formula	symmetry	system	observed	theory	remark	result
CoHfSi	Pnma	neutral Hf$_{Co}$, 24-atom supercell	-	DFT-r2SCAN	-	density of states N(E) averaged over approximately E$_{F}$ ± 0.4 eV 0.631 states/eV per atom
SnZrHf	P31m	Nb$_{Hf}$, 1 in every 9 substituted	-	rev-vdW-DF2	-	density of states N(E) averaged over approximately E$_{F}$ ± 0.4 eV 0.583 states/eV per atom
Zn$_{2}$Ni$_{3}$Zr (10$\bar{1}$0)	P$\bar{3}$m1	d$_{slab}$ = 7.2 Å	-	DFT-HSE06	doubtful: it includes the strain energy of another functional's geometry	surface energy per unit area 1.8 J/m2
Sc4PdGa3	Pmm2	Ta substituting for Sc (next to 7 Ga), 1 in 16	-	vdW-DF2	-	density of states N(E) averaged over approximately E$_{F}$ ± 0.4 eV 0.835 states/eV per atom
Ga$_{2}$InPd$_{8}$	Immm	-	-	DFT-PBEsol	-	computed band gap 0.0 eV
GaZn$_{2}$Ru$_{4}$Ge	P4/mmm	Si$_{Ge}$, 1 in every 4 substituted	-	MS-B86bl	doubtful: it includes the strain energy of another functional's geometry	energy of substitution -0.6 eV
ScCo2	P63/mmc	(10-10) surface, 8.2 Å film	-	HSE03	-	net magnetization 0.9 μB/atom
Hf4InN3	P63/mmc	O substituting for N (site 2 of 2), 1 in 18	-	DFT-PBEsol	-	density of states N(E) averaged over approximately E$_{F}$ ± 0.4 eV 0.280 states/eV per atom
Cu$_{2}$Ba$_{2}$O$_{3}$ (100)	C2/m	d$_{slab}$ = 19.4 Å	-	DFT-r2SCAN	-	E$_{vac}$ − E$_{CBM}$ 1.4 eV
Mn4Co8Ga3Al	R-3m	Tl substituting for Ga (site 2 of 2), 1 in 9	-	DFT-PBEsol	-	density of states N(E) averaged over approximately E$_{F}$ ± 0.4 eV 0.703 states/eV per atom; spin polarisation near the Fermi level 57.87 %; total magnetization of the cell 48.85 Bohr magnetons; maximum local spin moment 2.681 Bohr magnetons
SrAg6As2	P4/mmm	neutral Sr-on-Ag antisite (site 3 of 3), 36-atom cell	-	DFT-HSE06	-	density of states N(E) averaged over approximately E$_{F}$ ± 0.4 eV 0.272 states/eV per atom
ordered W$_{0.25}$Mo$_{0.75}$C	Pmn2$_{1}$	neutral Mo$_{W}$, 32-atom cell, chemical potentials of the pure elements	-	DFT-r2SCAN	-	energy of formation 0.0 eV
BiPd$_{2}$ (10$\bar{1}$0)	P$\bar{6}$2m	d$_{slab}$ = 6.7 Å	bulk BiPd2 (phase not stated): band gap 0 eV (a metal, no gap)	DFT-HSE06	-	computed band gap 0.0 eV
ZrTi2C3	I4/mmm	(110) surface, 8.9 Å film	-	PET-OMat-S (machine-learned potential)	-	surface energy per unit area 1.4 J/m2
AlGaPd$_{2}$Mg$_{4}$ (11$\bar{2}$0)	P$\bar{6}$m2	d$_{slab}$ = 10.9 Å	-	DFT-r2SCAN	-	WF 4.3 eV
V8W	I4/mmm	(101) surface, 11.3 Å film	-	DFT-r2SCAN	-	WF 3.9 eV
Pd$_{2}$LaBaP$_{2}$	C2/m	-	-	DFT-PBEsol	-	density of states N(E) averaged over approximately E$_{F}$ ± 0.4 eV 0.322 states/eV per atom
CdZn4S5	Imm2	-	-	r2SCAN+D3(BJ)	-	atomic volume 20 Å3/atom
MoTi$_{3}$C$_{4}$ (100)	I4/mmm	d$_{slab}$ = 10.7 Å	-	DFT-HSE06	-	WF 3.9 eV
TiCoAgAl	P4mm	neutral Al-on-Ag antisite, 32-atom cell, from the pure elements	-	DFT-PBEsol	doubtful: the cells may be in different spin or electronic states, so their differences needn't come from the stated change	energy of formation -0.2 eV
MoGeSi (101)	P4/nmm	d$_{slab}$ = 12.4 Å	-	PET-OMat-S (machine-learned potential)	-	surface energy per unit area 1.7 J/m2
ZnZr$_{2}$Si (010)	Amm2	d$_{slab}$ = 3.8 Å	-	DFT-HSE06	doubtful: it includes the strain energy of another functional's geometry	surface energy per unit area 2.1 J/m2
Li$_{6}$PO$_{5}$Br	F$\bar{4}$3m	neutral O$_{i}$, 52-atom supercell	-	AM05	-	total magnetization of the cell 2 Bohr magnetons; maximum local spin moment 1.151 Bohr magnetons
Pd$_{5}$Hf$_{3}$ (110)	P4/mmm	d$_{slab}$ = 12.0 Å	-	r2SCAN+D3(BJ)-ATM	-	WF 4.2 eV
TiP4	Cmmm	-	-	DFT-PBEsol	-	incompressibility 110 GPa
cubic niobium-tin	-	Zr$_{Nb}$, 1 in every 24 substituted	-	DFT-r2SCAN	doubtful: the cells may differ in a second way, such as a distortion that only some of them made, so their differences needn't come from the stated change	energy of substitution 0.0 eV
Ru$_{3}$OsTi$_{2}$Si$_{2}$	Pn$\bar{3}$m	-	-	M06-SX	-	computed band gap 1.0 eV
niobium monoxide (NbO)	Pm$\bar{3}$m	Gd$_{Nb}$, 1 in every 12 substituted	-	DFT-PBEsol	-	lattice parameter a 4.230 Å; avg. dopant–NN distance (4 neighbors) 2.224 Å; relative change in mean atomic volume 2.784 %
NiAs-type titanium monosulfide	-	-	-	PBEsol+DMFT	-	highest long-lived on-site d-electron moment in the paramagnetic (PM) phase 0.211 Bohr magnetons; max. instantaneous d moment 1.621 Bohr magnetons; quasi-particle mass in units of the bare band mass 1.291
Ni$_{2}$RhIr (100)	I$\bar{4}$m2	d$_{slab}$ = 7.2 Å	-	DFT-r2SCAN	-	surface energy per unit area 2.7 J/m2
InAl$_{5}$Ga$_{4}$P$_{4}$Sb$_{6}$	Cm	-	-	PET-OMat-S (machine-learned potential)	-	speed of sound (longitudinal, polycrystalline) 4.646 km s⁻¹; transverse elastic wave velocity in the polycrystal 2.619 km s⁻¹; Debye temperature derived from elastic moduli 290.4 K
Cu$_{2}$La$_{2}$O$_{5}$	Pbam	Se$_{Cu}$, 1 in every 8 substituted	-	N12	doubtful: this method may have relaxed the cell to another structure than the given one	density of states N(E) averaged over approximately E$_{F}$ ± 0.4 eV 0.208 states/eV per atom